We ran DFT (r2SCAN) on Pd4Cu3 [C2/m] and found that its heat of formation is -0.08 eV atom⁻¹.
We ran DFT (r2SCAN) on LiErS2 [R-3m] and found that its heat of formation is -2.13 eV atom⁻¹.
We ran hybrid DFT (HSE06) on YTa7O19 (yttrium heptatantalate) [P-6c2] and found that its heat of formation is -3.04 eV atom⁻¹.
When ScSbO4 [Cmmm] is calculated with r2SCAN+rVV10, the heat of formation is -2.62 eV atom⁻¹.
We ran DFT (r2SCAN) on Ru3AlSi2 [P4/mmm] and found that its heat of formation is -0.74 eV atom⁻¹.
When As2Te2Se [R-3m] is calculated with r2SCAN+rVV10, the heat of formation is -0.05 eV atom⁻¹.
When Sc2Ge2O7 (scandium pyrogermanate) [P21/m] is calculated with DFT (r2SCAN), the heat of formation is -2.69 eV atom⁻¹.
When Mg4HgSe5 [R3m] is calculated with DFT (r2SCAN), the heat of formation is -1.22 eV atom⁻¹.